Calculated properties

When YSc6InN8 in C2/m, No. 12 is calculated with PBE, the volume is 12 Å^3/atom.

We ran LDA on Nb2TiVO8 in Cm, No. 8 and found that its volume is 12 Å^3/atom.

We ran PBEsol on layered perovskite Sr2MoO4 in I4/mmm (+2.4% uniaxial strain along [100]) and found that its volume is 14 Å^3/atom.

When Bi2OSeCl2 in P-4m2, No. 115 is calculated with PBEsol, the volume is 23 Å^3/atom.